[PET-MAD-S 1.6+D3(BJ) (machine-learned potential)] InSiGe2C3N (Pm): energy of formation = 0.1 eV per atom
[revTPSS] VMo2NbO8 (P2/m), +1% biaxial strain in the (100) plane: density of states within about 0.4 eV of the Fermi level = 0.599 states/eV per atom
[PET-OMat-S (machine-learned potential)] VMn (Imma): energy of formation = -0.2 eV per atom
[r2SCAN] PtCoO2 (R-3m): volume = 10 Å³ per atom
[PBEsol] AuSn4InSb4 (P2), -0.5% uniaxial strain along [001]: lattice constant a = 6.597 Å, lattice constant b = 6.539 Å, lattice constant c = 6.604 Å, density = 8.011 g/cm³, mean distance to the nearest neighbour = 2.918 Å, shortest distance from Sb to its first shell of neighbours = 2.927 Å
[AK13] In2GaAlN4 (Amm2), -0.5% uniaxial strain along [100]: onset of strong absorption (10 per μm) = 3.001 eV, reflectance at 589 nm = 18.37 %, refractive index at 589 nm = 2.475, extinction coefficient at 589 nm = 0.227, refractive index at 193 nm = 2.392, extinction coefficient at 193 nm = 1.086
[MS0] Ge3Te4 (R-3m), at 4 GPa: density of states within about 0.2 eV of the Fermi level = 0.487 states/eV per atom
[rVV10] TiVMn2S8 (P-1), P-1 order with 67% unlike pairs: net moment = 0.6 μB per atom